compound, space group, system, method, remark, result
Mo, Im-3m, "kink in a ledge lying along [001] on the (110) surface plane, unreconstructed, from the vicinal (10 5 -1) surface with kinks 7.8 Å apart and terraces 6.6 Å wide, mean over the Mo atoms with 10 neighbours within 3.25 Å", PBEsol, -, outward displacement from the bulk position normal to the vicinal surface -0.06 angstrom; mean bond-length relaxation (d − d_bulk)/d_bulk -1.8 %; centre of the occupied d band (εd − EF) -2.47 eV
amorphous InGaZnO4, -, "Zn atom (neighbours O at 1.89, 1.89 and 1.98 Å; H at 1.70 Å; nearest metal Ga at 3.12 Å; 1.7 Å from the defect) at interstitial H (charge 0; as H on metal; nearest metals Zn at 1.7 Å, Zn at 1.7 Å, Ga at 3.1 Å, Ga at 3.2 Å and Zn at 3.4 Å)", LAK on r²SCAN geometries, a learned potential made the glass; the structure isn't a minimum in HSE06; the isotropic part lacks core polarization; this form is never the stable one in HSE06, isotropic value of the ⁶⁷Zn hyperfine A tensor -33.4 MHz; principal ⁶⁷Zn HFCC (smallest in magnitude) -16.2 MHz; principal ⁶⁷Zn HFCC (middle in magnitude) -38.7 MHz; largest-magnitude principal value of the ⁶⁷Zn hyperfine tensor -45.4 MHz
gas-phase reaction Rh(allyl)(CO)2 + NH3 → Rh(NH2)(CO)2 + propene, -, -, transition-state theory on CCSD(T)//PBE0-D3(BJ), not checked against measurements; the saddle lies below the separated products; the barrier from the reactants' complex may be much higher, log10 of the pseudo-first-order rate coefficient (s⁻¹) at 200 °C under 100 Pa of the co-reactant -7.0; log10 of the pseudo-first-order rate coefficient (s⁻¹) at 300 °C under 100 Pa of the co-reactant -5.3; log10 of the pseudo-first-order rate coefficient (s⁻¹) at 400 °C under 100 Pa of the co-reactant -4.1
amorphous 5:1:6 indium-gallium-zinc oxide, -, "In atom (bonded to 6 O; 3.46 Å from the defect) at interstitial H (charge -1; as H on metal; nearest metals In at 1.9 Å, In at 1.9 Å, In at 2.8 Å, Zn at 3.0 Å and Zn at 3.2 Å)", r2SCAN, "not checked against measurements; a learned potential made the glass; usually not the lowest form at this charge; without the cell's charged background, about 0.2 eV higher per unit of positive charge; with the core hole its sign may differ", initial-state contribution to the In 1s binding energy shift from the average over In atoms in the defect-free film -0.12 eV; defect-induced initial-state shift in the In 1s binding energy of the same atom -0.01 eV
"atomic N adsorbed on Si0.5Ge0.5(100)-(2×1), with one H on each dimer atom", -, coverage 0.82 per nm², r²SCAN+rVV10, "one random arrangement of the alloy; at best metastable, as a reacted form is lower in r2SCAN+rVV10; a bond of the surface opens", d_min(N_ads-Si_surf) 1.67 angstrom
"H_i defect in amorphous In-Ga-Zn oxide, cation ratio In:Ga:Zn = 3:1:1", -, -, HSE06, a learned potential made the glass; not checked against measurements; only 6 of 32 sites gave a value; a larger cell would probably lower r2SCAN's barrier at most sites, "SD over sites of the lowest one-hop barrier from H on a metal to a hydroxyl, charge state -1 0.30 eV"
calcium-doped tetragonal Hf0.5Zr0.5O2 (space group P42/nmc) with Ca on 3.12% of its cation sites and compensating vacancies on 1.56% of its O sites, -, "clamped to the polar phase's (001) plane at -2% biaxial strain, in its own lowest orientation, one quasi-random Zr16Hf15CaO63 cell", PBEsol, the same calculation in r2SCAN+rVV10 missed its lab check, "direction-averaged clamped-strain static permittivity 56.8; static εr normal to the film (constant strain, C4 axis along the film normal) 20.5; smallest principal static relative permittivity, strain-clamped 20.3; ε2^S (static, ε1^S ≤ ε2^S ≤ ε3^S, principal values) 58.0; highest principal component of the static clamped-strain permittivity 92.0"
N4 Si3, P63/m, "β-Si3N4-type structure, in tension along [10-11], other stresses relaxed", r2SCAN, -, "lowest phonon frequency (of the zone-centre optical modes, negative if imaginary, at 22.5% tensile strain) 4.54 THz"
O on N's site in a stack of monoclinic ZrO2(010) between TiN(001) electrodes, -, "in the electrode's outer plane at interface 1, at a site bonded to 5 Ti, 9.2×10¹³ per cm²", HSE06, one site in one model, charge state of the O atom by Bader charge partitioning -1.44 e
4H-SiC, P63mc, "Ga on Si's site, 4H polytype, charge 0, spin 1/2, on the hexagonal site of Si, about C1 symmetry, nucleus: C with 4 Si at 1.89 to 1.91 Å, 2.98 Å from the atom with the most spin", HSE06, -, ¹³C isotropic hyperfine parameter a_iso 7.67 MHz; axial component b of the carbon-13 hyperfine tensor (A∥ = a + 2b) 9.32 MHz; ∫(ρ↑ − ρ↓) dV over the atom's Voronoi cell 0.083 electrons; s-projected spin magnetization within the atom's PAW sphere 0.003 electrons; site-projected net spin of p character (PAW sphere) 0.052 electrons
"aqueous Si–O scission in a Si(OH)2F-OSiH3 cluster used to model SiO2 (H2O as the attacking species, F⁻ as the assisting anion)", -, "3 further explicit waters, etchant at 1 mol/L, associative path", LC-ωPBE-D3(BJ)/SMD//B3LYP-D4, this method missed its lab check; the change with temperature is unreliable, log10 of the pseudo-first-order Eyring rate constant per bond in s⁻¹ at 80 °C and 1 mol/L etchant 5.1
"H_i defect in amorphous In-Ga oxide, cation ratio In:Ga = 1:2", -, 180-atom sample no. 6, HSE06 + transition-state theory with r²SCAN prefactors, "a learned potential made the glass; the activation energy is too high, to judge by measurements", "log D (base 10, D in cm²/s) for the +1 charge state at 100 °C -17.3; log D (base 10, D in cm²/s) for the +1 charge state at 200 °C -14.0; log D (base 10, D in cm²/s) for the +1 charge state at 300 °C -11.8; log D (base 10, D in cm²/s) for the +1 charge state at 400 °C -10.3"
Al5Mo, R-3c, "jump of one host Al atom into a neighboring Al vacancy, 2.76 Å jump with fractional vector 0.32, 0.33, -0.09, from the 12c Al site to the 18e Al site", r²SCAN + a wind-force scattering model, this method missed its lab check; the calculated sign isn't robust; its sign is often wrong in transition metals, "K (= Z*w·ρ, j ∥ jump direction, negative along the electron flow) -5 μΩ-cm; electron-wind coefficient K = Z*_wind ρ for current along c (negative for a push along the electron flow) -1 μΩ-cm; electron-wind parameter K, effective wind charge number multiplied by resistivity, current in the basal plane perpendicular to c (negative sign: push along the electron flow) -13 μΩ-cm"
gaseous InMe(OMe)2⁻, -, "doublet, anion of: dimethoxo(methyl)indium", ωB97X-D3(BJ), -, Hirshfeld charge of the indium atom 0.28 e; methyl ligand charge (Hirshfeld) -0.30 e; Hirshfeld q(OMe) per ligand -0.49 e; Hirshfeld spin density on In 0.69; spin population on the CH₃ ligand from Hirshfeld analysis 0.14; Hirshfeld spin on each OCH3 ligand 0.08
amorphous 5:1:3 indium-gallium-zinc oxide, -, "In atom (bonded to 6 O; 2.64 Å from the defect) at interstitial H (charge +1; as a hydroxyl; nearest metals Zn at 2.4 Å, In at 2.6 Å, Ga at 2.6 Å, In at 2.8 Å and In at 3.1 Å)", r2SCAN, "such values missed their lab check, which had only other elements; a learned potential made the glass", ¹¹⁵In quadrupolar coupling constant C_Q 174 MHz; EFG tensor asymmetry 0.60
the I2 stacking fault on (0001) in a random wurtzite Ga0.75In0.25N alloy, -, without segregation, r2SCAN, this method missed its lab check, fault energy per unit area 59.4 mJ/m²